With r2SCAN+rVV10, we obtain for V substituting for Zr in ZrTa2C3 (space group P-3m1) (1 in 4) a substitutional energy of 1.86 eV.
Calculations on chromium at the niobium position in trigonal NbS₃SeW (space group P3m1) (1 in 4) with PBE+D3(BJ) yield a substitutional energy of 0.93 eV.
With PET-MAD-S 1.6 (machine-learned potential), we obtain for hafnium at the zirconium position in cubic Ba₂O₆TaZr (space group Fm3̄m) (1 in 4) a substitutional energy of -0.25 eV.
With revPBE, we obtain for nitrogen at the oxygen position in rutile (titanium dioxide) (under -1.2% of biaxial strain in the (001) plane, 1 in 16) a substitutional energy of 4.69 eV.